Computed values

rhombohedral In4SnS8 (space group R3m, rhombohedral), temperature: 300, doping: 20 / r2SCAN's bands with HSE06's correction to the gap (with spin-orbit coupling) / theoretical signed energy gap Eg including SOC (negative for overlapping bands): 1.32 eV
chalcopyrite BeSnAs2 (space group I-42d, tetragonal), temperature: 300, doping: 20 / r2SCAN's bands with HSE06's correction to the gap (with spin-orbit coupling) / theoretical signed energy gap Eg including SOC (negative for overlapping bands): 1.23 eV
chalcopyrite CuGaTe2, temperature: 300, doping: 20 / r2SCAN's bands with HSE06's correction to the gap (with spin-orbit coupling) / theoretical signed energy gap Eg including SOC (negative for overlapping bands): 1.15 eV
orthorhombic LiSrSb (space group Pnma, orthorhombic), temperature: 300, doping: 20 / r2SCAN's bands with HSE06's correction to the gap (with spin-orbit coupling) / theoretical signed energy gap Eg including SOC (negative for overlapping bands): 1.05 eV